{"formula": "Ca5CrN5", "sg": "No. 12", "xc": "HSE06", "calculated E_g^dir [eV]": 0.77, "calculated fundamental gap including spin–orbit effects [eV]": 0.59}